ZrO2 in the tetragonal P42/nmc phase with 9.38% aluminum and 9.38% vanadium substitution on the cation sublattice (zero pressure, one Zr26Al3V3O64 SQS) was studied in DFT (LDA) (remark: not checked against measurements; the tetragonal cell is distorted, and is tetragonal only on average), where its calculated band gap Eg (counting any defect levels) equals 2.26 eV.
Within DFT (LDA), tetragonal P42/nmc Hf0.5Zr0.5O2 with Gd substituting 6.25% of the cation sites and charge-compensating vacancies on 1.56% of the O sites (+2% biaxial strain relative to the polar phase's (111) plane, lowest-energy orientation for this phase, one Hf15Zr15Gd2O63 SQS cell) (remark: not checked against measurements; the tetragonal cell is distorted, and is tetragonal only on average; 4f levels left out) is found to have a calculated band gap Eg (counting any defect levels) of 3.94 eV.
Within HSE06 on r2SCAN+rVV10 geometries, Dy-doped rutile TiO2 with 2 Dy replacing Ti and 1 O vacancy per 12 formula units (most stable arrangement identified, P1 cell fully relaxed at 0 GPa) (remark: not checked against measurements; the rutile cell is partly reconstructed; the rutile cell can't hold a distortion that may lower it; 4f levels left out) is found to have a calculated band gap Eg of 3.69 eV.
wurtzite AlN with 16.7% Ca and 16.7% Zr on the cation sublattice ((0001) epitaxial film, +2% biaxial strain, alloy modeled by one Al32Ca8Zr8N48 SQS) was studied in r2SCAN+rVV10 (remark: the same calculation in HSE06 missed its lab check), where its calculated band gap Eg (counting any defect levels) equals 1.82 eV.
polar orthorhombic (Pca21) HfO2 ((101) film at +3% biaxial strain) was studied in HSE06 on r2SCAN+rVV10 geometries (remark: not checked against measurements), where its calculated band gap Eg equals 6.02 eV.
Within DFT-r2SCAN, gadolinium-doped Al0.67Sc0.33N, rocksalt phase, doping level 2.08% of cation sites (zero pressure, one Al31Sc16GdN48 SQS) (remark: the same calculation in HSE06 missed its lab check; 4f levels left out) is found to have a calculated band gap Eg (counting any defect levels) of 1.49 eV.
Within DFT-r2SCAN, Pca2_1 Hf0.5Zr0.5O2:(La,Ge) with 12.5% La and 6.25% Ge on the cation sublattice and 3.12% charge-compensating V_O on the O sublattice (zero pressure, one Hf13Zr13La4Ge2O62 SQS) (remark: not checked against measurements) is found to have a calculated band gap Eg (counting any defect levels) of 4.21 eV.
Within HSE06 on r2SCAN+rVV10 geometries, Pca2₁ Hf0.5Zr0.5O2 with 6.25% Ga on cation sites, compensated by vacancies on 1.56% of O sites (film orientation (111), biaxial strain +1%, one Hf15Zr15Ga2O63 SQS, switching path: uniform, via tetragonal) (remark: the tetragonal structure is distorted) is found to have a calculated band gap Eg (at the transition state) of 5.16 eV.